When Hf6PtIn2 (#189) is calculated with r2SCAN, the elastic modulus c11 is 201 GPa, the elastic modulus c12 is 99.7 GPa, the elastic modulus c13 is 83.4 GPa, the elastic modulus c33 is 192 GPa and the elastic modulus c44 is 82.8 GPa. When AgInZrSe3 (P21/m) is calculated with r2SCAN+rVV10, the elastic modulus c11 is 43.1 GPa, the elastic modulus c12 is 25.5 GPa, the elastic modulus c13 is 32.6 GPa, the elastic modulus c22 is 80.9 GPa, the elastic modulus c23 is 27.0 GPa and the elastic modulus c33 is 64.1 GPa. When NaTl (#194) is calculated with r2SCAN, the Tl 6s projected DOS at the Fermi level (states/eV per Tl atom) is 0.036 and the Tl 6p projected DOS at the Fermi level (states/eV per Tl atom) is 0.27. We ran r2SCAN on MgPt (P4/mmm) and found that its real permittivity ε′ at 633 nm is -14 and its imaginary dielectric function ε2(633 nm) is 16. When CuZnF5 (C2/c) is calculated with r2SCAN, the volume is 11.7 A^3/atom. We ran HSE06 on In2UBr4Cl2 (#12) and found that its calculated smallest direct gap is 2.88 eV. We ran r2SCAN on Ho3Ni6Al2 (#229) and found that its plasma frequency is 2.21 eV, its RMS Fermi velocity is 2.37 ×10⁵ m/s and its interconnect figure of merit ρλ is 27.8 ×10⁻¹⁶ Ω m². We ran r2SCAN on Rh3Pt2Cu (#12) and found that its abs(m_spin) on Pt (SOC) is 0.16 Bohr magnetons and its spin contribution to the total magnetic moment with SOC is 1.94 μB per formula unit.